Relaxed structures from a DFT study of a Si dangling bond (backed by three Si, a model of the Pb1 centre) near the interface of SiO2 on Si(001) (model 3)

They can include metastable forms and reference structures, such as a clean host or a free molecule. Learned potentials proposed many of the starting structures, and made any amorphous part.

A reaction's end (H6O69Si133, charge -1, net moment 1 μB), relaxed in HSE06:
208
Lattice="10.8886 0 0 0 10.8886 0 0.5359 0.1607 30.0152" pbc="T T T"
O 2.822 8.184 0.184
O 8.319 2.704 0.283
Si 1.67 7.094 0.649
Si 4.414 4.114 0.664
Si 3.939 9.305 0.669
Si 1.301 1.28 0.752
Si 7.252 1.561 0.814
Si 7.471 7.38 0.826
Si 9.157 9.104 0.791
Si 9.434 3.768 0.877
Si 2.836 5.411 1.886
Si 2.831 0.019 2.008
Si 8.335 5.514 2.015
Si 0.101 8.201 2.006
Si 5.586 8.208 1.982
Si 5.678 2.769 2.088
Si 8.304 10.843 2.133
Si 0.048 2.605 2.205
Si 1.498 4.078 3.346
Si 4.23 6.763 3.3
Si 4.228 1.382 3.358
Si 6.985 4.163 3.434
Si 9.725 6.787 3.415
Si 1.46 9.559 3.386
Si 6.846 9.565 3.444
Si 9.632 1.263 3.555
Si 2.86 2.735 4.713
Si 5.562 5.469 4.749
Si 2.859 8.148 4.66
Si 8.285 8.165 4.707
Si 5.534 0.042 4.787
Si 8.294 2.737 4.779
Si 0.175 5.424 4.757
Si 0.147 10.841 4.841
Si 1.507 1.374 6.109
Si 6.918 1.393 6.128
Si 4.211 4.092 6.093
Si 9.686 4.071 6.114
Si 1.528 6.808 6.084
Si 6.937 6.825 6.101
Si 4.178 9.516 6.08
Si 9.63 9.49 6.129
Si 8.304 5.439 7.427
Si 0.133 8.138 7.434
Si 5.562 8.187 7.439
Si 2.841 10.881 7.442
Si 0.141 2.713 7.468
Si 5.564 2.748 7.456
Si 2.867 5.453 7.452
Si 8.287 10.896 7.451
Si 4.201 1.372 8.779
Si 9.65 1.359 8.825
Si 1.507 4.079 8.804
Si 6.948 4.093 8.805
Si 4.221 6.82 8.82
Si 9.669 6.781 8.79
Si 1.471 9.519 8.793
Si 6.911 9.551 8.807
Si 2.872 2.724 10.148
Si 11.026 5.422 10.139
Si 8.288 8.15 10.095
Si 5.544 10.932 10.138
Si 8.287 2.729 10.172
Si 5.598 5.453 10.153
Si 2.837 8.184 10.155
Si 11.014 10.871 10.155
Si 1.515 1.35 11.488
Si 6.873 1.399 11.528
Si 4.245 4.085 11.509
Si 9.672 4.087 11.52
Si 1.499 6.771 11.497
Si 6.961 6.815 11.506
Si 9.621 9.491 11.467
Si 4.183 9.589 11.497
Si 11.056 2.706 12.818
Si 10.955 8.089 12.798
Si 5.573 8.221 12.775
Si 8.213 10.837 12.775
Si 2.909 5.447 12.854
Si 8.317 5.453 12.882
Si 2.845 10.924 12.914
Si 5.555 2.774 12.955
Si 9.6 1.311 14.027
Si 1.426 9.438 14.097
Si 1.559 4.051 14.181
Si 4.277 6.892 14.167
Si 6.876 9.521 14.216
Si 4.192 1.41 14.347
Si 6.962 4.162 14.304
Si 9.652 6.792 14.291
Si 10.869 10.747 15.349
Si 8.372 2.673 15.475
Si 11.1 5.391 15.532
Si 2.812 8.174 15.482
Si 5.755 5.758 15.614
Si 8.237 8.181 15.604
Si 5.576 10.901 15.635
Si 3.03 2.972 15.717
O 1.034 0.851 16.118
Si 10.098 3.653 16.719
Si 4.204 4.627 16.821
Si 1.781 6.558 16.841
Si 7.261 1.155 16.875
Si 4.005 9.626 16.854
Si 9.378 9.749 16.85
Si 0.801 2.018 17.21
O 2.317 2.607 17.207
Si 6.896 7.125 17.231
O 3.002 5.607 17.384
O 8.336 10.908 17.39
H 3.099 10.555 17.583
O 5.005 4.011 18.101
H 9.685 4.049 18.078
O 6.747 2.006 18.174
O 1.051 7.197 18.151
O 9.976 8.988 18.18
Si 5.368 8.534 18.362
O 11.176 1.284 18.559
Si 6.296 3.405 18.842
O 7.539 4.455 18.892
O 9.542 6.443 18.935
Si 10.603 7.678 18.901
Si 7.97 6.02 19.109
O 5.977 9.811 19.226
O 4.766 7.521 19.521
Si 10.903 1.253 20.14
O 5.821 3.114 20.345
O 11.042 8.133 20.393
O 9.318 1.185 20.519
O 4.66 0.781 20.741
O 0.65 2.598 20.733
O 7.717 6.303 20.709
Si 5.646 10.394 20.702
O 0.683 10.775 20.717
O 3.245 2.944 21.019
Si 4.569 7.666 21.124
Si 4.714 2.33 21.207
Si 10.923 9.43 21.346
O 1.596 4.952 21.439
O 7.03 10.881 21.353
O 3.052 7.245 21.483
O 4.912 9.202 21.528
Si 8.587 0.233 21.617
Si 1.785 3.334 21.598
O 9.343 9.693 21.599
O 5.537 6.701 21.977
Si 7.023 6.107 22.163
Si 2.34 6.073 22.335
O 6.967 4.552 22.632
O 5.222 2.505 22.736
O 0.769 9.159 22.749
O 8.743 0.901 23.07
O 1.553 2.814 23.105
O 3.478 5.255 23.14
O 1.352 6.713 23.432
O 7.75 6.937 23.354
Si 6.199 3.48 23.582
H 1.984 3.246 23.847
Si 0.669 8.082 23.943
O 10.032 7.758 24.275
O 7.215 2.546 24.415
Si 8.094 1.192 24.51
O 5.324 4.309 24.662
Si 3.926 5.103 24.672
Si 8.596 7.216 24.706
O 7.182 10.805 24.961
O 2.739 4.217 25.339
O 4.086 6.552 25.347
O 1.378 8.666 25.251
O 9.325 1.449 25.522
O 8.75 5.825 25.534
O 7.946 8.363 25.656
O 5.438 8.821 25.766
H 2.855 10.603 25.91
Si 6.882 9.552 25.953
O 0.767 2.684 26.189
Si 2.145 9.437 26.446
Si 4.545 7.643 26.452
Si 2.041 3.564 26.645
Si 10.159 2.23 26.657
O 9.362 3.609 26.989
Si 8.986 5.191 27.008
O 3.228 8.369 27.051
O 3.141 2.621 27.349
O 5.323 4.136 27.441
O 6.928 10.172 27.454
O 1.632 4.764 27.629
O 5.392 6.816 27.564
O 1.077 9.942 27.551
O 10.202 6.017 27.714
O 5.377 1.432 27.781
O 7.613 5.374 27.831
O 10.344 1.169 27.87
Si 4.586 2.814 28.044
Si 6.035 5.434 28.128
Si 6.157 0.218 28.536
Si 0.583 5.514 28.601
Si 11.03 10.762 28.589
O 9.938 9.746 29.226
O 1.388 6.703 29.334
O 5.108 10.176 29.341
H 7.723 7.291 29.409
O 7.216 0.92 29.52
O 4.42 3.126 29.619
O 10.894 4.443 29.646
O 5.786 5.343 29.728
H 2.397 2.397 29.812
O 0.995 0.363 29.859

A reaction's end (H6O69Si133, charge -1, net moment 1 μB), relaxed in HSE06:
208
Lattice="10.8886 0 0 0 10.8886 0 0.5359 0.1607 30.0152" pbc="T T T"
O 2.819 8.183 0.174
O 8.316 2.703 0.271
Si 4.408 4.111 0.649
Si 1.665 7.092 0.628
Si 3.937 9.305 0.65
Si 1.294 1.277 0.733
Si 7.248 1.558 0.793
Si 7.464 7.378 0.803
Si 9.153 9.102 0.77
Si 9.43 3.771 0.855
Si 2.83 5.411 1.87
Si 2.828 0.021 1.991
Si 8.326 5.514 1.996
Si 0.097 8.2 1.988
Si 5.582 8.206 1.967
Si 5.673 2.765 2.071
Si 8.301 10.842 2.116
Si 0.047 2.611 2.187
Si 4.225 1.38 3.344
Si 1.493 4.082 3.334
Si 4.226 6.761 3.284
Si 6.98 4.159 3.415
Si 9.718 6.786 3.396
Si 1.457 9.56 3.368
Si 6.843 9.564 3.428
Si 9.632 1.265 3.534
Si 2.857 2.734 4.707
Si 0.167 5.428 4.749
Si 5.559 5.465 4.739
Si 2.854 8.15 4.654
Si 8.281 8.163 4.704
Si 5.532 0.04 4.779
Si 8.291 2.735 4.771
Si 0.145 10.844 4.83
Si 1.503 1.374 6.104
Si 6.914 1.393 6.122
Si 4.209 4.092 6.089
Si 9.681 4.072 6.107
Si 1.52 6.811 6.078
Si 6.929 6.821 6.093
Si 4.175 9.517 6.076
Si 9.629 9.493 6.121
Si 8.294 5.435 7.432
Si 11.017 8.141 7.444
Si 5.559 8.184 7.445
Si 0.138 2.716 7.473
Si 5.561 2.747 7.465
Si 2.86 5.456 7.455
Si 2.839 10.884 7.452
Si 8.286 10.898 7.456
Si 4.197 1.374 8.794
Si 9.648 1.361 8.832
Si 1.506 4.08 8.813
Si 6.942 4.092 8.82
Si 4.217 6.818 8.825
Si 9.661 6.778 8.793
Si 1.469 9.523 8.805
Si 6.906 9.555 8.811
Si 8.281 8.151 10.109
Si 5.554 0.055 10.161
Si 2.877 2.737 10.177
Si 8.277 2.717 10.197
Si 5.577 5.444 10.174
Si 11.019 5.423 10.154
Si 2.837 8.184 10.175
Si 11.014 10.88 10.177
Si 1.518 1.358 11.515
Si 9.666 4.082 11.534
Si 1.49 6.774 11.513
Si 6.946 6.813 11.51
Si 9.619 9.491 11.478
Si 4.184 9.6 11.513
Si 6.844 1.427 11.573
Si 4.269 4.059 11.56
Si 10.965 8.107 12.827
Si 5.562 8.221 12.795
Si 8.196 10.833 12.776
Si 11.049 2.704 12.856
Si 2.895 5.434 12.863
Si 8.336 5.486 12.873
Si 2.868 10.949 12.951
Si 5.677 2.894 13.061
Si 9.601 1.274 14.038
Si 1.437 9.46 14.12
Si 1.559 4.043 14.225
Si 4.226 6.907 14.167
Si 6.877 9.519 14.231
Si 4.246 1.456 14.332
Si 9.662 6.796 14.298
Si 7.234 4.408 14.621
Si 10.867 10.74 15.382
Si 8.408 2.6 15.525
Si 2.793 8.175 15.504
H 8.205 5.23 15.628
Si 11.084 5.39 15.556
Si 5.684 5.838 15.643
Si 8.23 8.16 15.606
Si 5.571 10.904 15.635
Si 3.051 2.959 15.742
O 1.013 0.865 16.142
Si 10.098 3.645 16.717
Si 4.196 4.636 16.843
Si 7.265 1.106 16.9
Si 1.777 6.541 16.865
Si 4.009 9.626 16.859
Si 9.367 9.719 16.866
Si 0.806 2.036 17.243
O 2.338 2.587 17.229
Si 6.887 7.131 17.246
O 2.974 5.576 17.432
O 8.316 10.85 17.441
H 3.103 10.558 17.586
O 5.043 4.026 18.101
O 6.729 1.966 18.187
O 1.067 7.196 18.178
O 9.968 8.952 18.191
Si 5.388 8.552 18.371
O 11.196 1.265 18.58
Si 6.324 3.388 18.83
O 7.607 4.396 18.855
O 9.565 6.393 18.921
Si 10.602 7.647 18.911
Si 7.989 5.974 19.075
O 5.975 9.833 19.244
O 4.765 7.542 19.527
Si 10.908 1.239 20.153
O 5.845 3.122 20.343
O 11.016 8.106 20.412
O 9.32 1.179 20.526
O 7.716 6.259 20.678
Si 5.64 10.408 20.717
O 0.674 10.756 20.733
O 4.655 0.795 20.753
O 0.657 2.582 20.753
O 3.259 2.969 21
Si 4.575 7.678 21.127
Si 4.724 2.349 21.197
O 1.594 4.951 21.449
Si 10.906 9.412 21.351
O 7.022 10.897 21.379
O 3.06 7.248 21.492
O 4.91 9.213 21.545
Si 8.584 0.231 21.62
Si 1.798 3.332 21.595
O 9.326 9.684 21.607
O 5.553 6.712 21.972
Si 7.035 6.101 22.137
Si 2.348 6.072 22.334
O 6.975 4.555 22.636
O 5.218 2.522 22.733
O 0.753 9.146 22.757
O 8.757 0.901 23.075
O 1.592 2.805 23.105
O 3.492 5.254 23.134
O 7.779 6.934 23.321
O 1.369 6.706 23.445
Si 6.203 3.485 23.579
H 2.03 3.243 23.838
Si 0.676 8.071 23.949
O 10.048 7.735 24.308
O 7.215 2.544 24.414
Si 8.093 1.192 24.503
O 5.334 4.314 24.669
Si 3.935 5.104 24.665
Si 8.595 7.205 24.689
O 7.178 10.805 24.953
O 2.747 4.216 25.333
O 4.083 6.55 25.348
O 1.389 8.668 25.252
O 9.317 1.442 25.529
O 8.724 5.813 25.525
O 7.936 8.354 25.635
O 5.431 8.823 25.759
Si 6.88 9.546 25.935
H 2.865 10.606 25.916
O 0.764 2.684 26.181
Si 4.544 7.644 26.446
Si 2.154 9.438 26.444
Si 2.041 3.563 26.63
Si 10.158 2.229 26.65
O 9.362 3.607 26.989
Si 8.978 5.187 26.996
O 3.232 8.37 27.058
O 3.137 2.618 27.341
O 5.321 4.134 27.437
O 6.93 10.164 27.44
O 1.633 4.763 27.618
O 5.396 6.817 27.56
O 1.086 9.944 27.553
O 10.197 6.018 27.696
O 5.376 1.43 27.769
O 7.614 5.368 27.836
O 10.35 1.173 27.87
Si 4.583 2.811 28.031
Si 6.034 5.434 28.119
Si 6.158 0.213 28.514
Si 0.579 5.516 28.578
Si 11.027 10.76 28.579
O 9.929 9.741 29.207
O 1.381 6.706 29.316
O 5.107 10.175 29.326
H 7.717 7.296 29.386
O 7.216 0.914 29.503
O 4.414 3.12 29.609
O 10.892 4.448 29.631
O 5.78 5.342 29.72
H 2.381 2.381 29.776
O 0.975 0.349 29.869
